Computed values

Q: What does r2SCAN give for ordered AlP$_{0.2}$As$_{0.2}$Sb$_{0.6}$ (No. 44) (under 1 GPa pressure) (remark: without LO-TO splitting)?
A: The highest zone-center phonon is 400 cm⁻¹.

Task: estimate the PBEsol result for InAl4P5 (Imm2) (+4.5% shear strain between [100] and [001]) (remark: without LO-TO splitting).
Answer: highest zone-center phonon 446 cm⁻¹